Computed values

[DFT-r2SCAN] trigonal PtNi₃Si₅ (No. 156), Co_Ni (next to 1 Pt and 7 Si), 1 of 12 replaced: energy of substitution = 0.0 eV